Calculated properties

crystal; symmetry; method; remark; result; experimental value
NiFeCrO4 spinel; P4122, #91; r2SCAN+U; -; magnetic moment 0.00 μ_B/atom; NiFeCrO4 (spinel, Fd-3m): saturation moment per atom 0.057 μB (4 K)
orthorhombic Ca2IrPtSn4; Amm2, #38; r2SCAN; -; "Im ε_inter at ħω = 0.5 eV 39; Im ε_inter at ħω = 0.75 eV 28; Im ε_inter at ħω = 1 eV 21; Im ε_inter at ħω = 1.25 eV 22; Im ε_inter at ħω = 1.5 eV 20; Im ε_inter at ħω = 2 eV 17"; -
monoclinic Ti2Nb3Al4; C2/m, #12; r2SCAN; -; "Im ε_inter at ħω = 3 eV 19; Im ε_inter at ħω = 5 eV 8.5"; -
hexagonal La3CdAlS7; P63, #173; r2SCAN; -; average electron effective mass 1.30 mₑ; -
cubic HfZrFeCo; F-43m, #216; r2SCAN; metallic, and in good metals electrons carry most of the heat; "bulk-to-shear modulus ratio 1.97; speed of sound (longitudinal) 4.94 km/s; transverse sound velocity 2.72 km/s; average sound velocity 3.03 km/s; Debye temperature (ΘD) 358 K; minimal lattice thermal conductivity (k_min) 0.91 W m⁻¹ K⁻¹"; -
P; C2/m; r2SCAN+rVV10; -; average electron effective mass 0.62 mₑ; P (black phosphorus, Cmce): electron mass 0.33 m_e (single crystal, cyclotron mass, field perpendicular to ac plane, 10.4 meV, cyclotron resonance)
rhombohedral BaMg4AgZn2; R-3m, #166; r2SCAN; -; "Im ε_inter at ħω = 0.5 eV 69; Im ε_inter at ħω = 0.75 eV 57; Im ε_inter at ħω = 1 eV 38; Im ε_inter at ħω = 1.25 eV 30; Im ε_inter at ħω = 1.5 eV 26; Im ε_inter at ħω = 2 eV 24"; -
hexagonal PbNi6Mn2Te3O18; P63/m, #176; r2SCAN+U; -; "principal component of the electric field gradient at the lead site 22.6 ×10²¹ V/m²; EFG asymmetry (Pb) 0.00; principal component of the electric field gradient at the nickel site -2.08 ×10²¹ V/m²; EFG asymmetry (Ni) 0.39; absolute value of the nuclear quadrupole coupling constant of nickel 8.14 MHz; frequency of the uppermost Ni NQR line 4.17 MHz"; -